Simulation summary

H at the fcc Cu Σ5 (310)[001] symmetric tilt GB, solute coverage of one atom per 0.81 nm²; DFT (PBEsol) (remark: the same calculation in r2SCAN missed its lab check); minimum segregation energy over all sites, relative to an interstitial site in bulk Cu (negative if bound): -0.21 eV